Calculated properties

| Compound | Symmetry | System | Theory | Result |
|---|---|---|---|---|
| LiMnO(PO4) | P-1 | - | r²SCAN+U | shear modulus 62 GPa; Young's modulus 159 GPa |
| Cu3POSe3 | Cm | - | r2SCAN meta-GGA | crystal density 5.22 g cm⁻³; energy relative to the most stable decomposition products 122 meV/atom; cohesive energy per atom 3.60 eV atom⁻¹ |
| Mg2GaPN4 | I-4 | - | HSE06 hybrid DFT | magnetization M 0.00 μB/atom |
| CdCu2SiTeSe3 | Cm | - | r²SCAN+rVV10 | magnetization M 0.00 μB/atom |
| IrSnSe | Pbca | - | r2SCAN meta-GGA | E_form -0.37 eV atom⁻¹ |
| Fe2LuSi2 | I4/mmm | double counting: fixed, kelvin: 600 | r²SCAN+DMFT at 600 K with a fixed double counting, paramagnetic | paramagnetic DMFT band gap 0.0 eV |
| Bi2InAu3 | Cmcm | - | HSE06 with spin-orbit coupling | HSE06 band gap reduction due to spin-orbit coupling 0.00 eV |
| MoIrSb4C6O6F26 | P1 | - | r²SCAN+rVV10 | volume 14.6 Å³ per atom |
| Ga7Ta8ReF48 | P1 | - | r2SCAN meta-GGA | volume 16.0 Å³ per atom |
| In31CrP32 | Cmm2 | - | r²SCAN+rVV10 | bulk elastic modulus 71 GPa |
| GaAl3P4 | P-43m | - | r2SCAN meta-GGA | crystal density 2.78 g cm⁻³; energy relative to the most stable decomposition products 3 meV/atom; cohesive energy per atom 4.08 eV atom⁻¹ |
| SnNi4Zr | F-43m | spin polarization neglected | r2SCAN meta-GGA | crystal density 9.14 g cm⁻³; cohesive energy per atom 4.92 eV atom⁻¹ |
| SrCu3Al5 | Pnma | - | r2SCAN meta-GGA | Fermi velocity (RMS average) 5.97 10⁵ m/s; Drude plasma frequency for E ∥ a 2.66 eV; b-axis plasma energy ħω_p 5.41 eV; plasma frequency along the c axis 3.44 eV |
| MnAl15W8O48 | C2 | - | HSE06 hybrid DFT | crystal density 6.69 g cm⁻³; energy relative to the most stable decomposition products 75 meV/atom |
| Zn2CaAs2 | P-3m1 | - | HSE06 hybrid DFT | calculated VBM–CBM gap 1.23 eV |
| Nb8Sr8O24N | Pmmm | spin polarization neglected | r2SCAN meta-GGA | E_form -3.03 eV atom⁻¹ |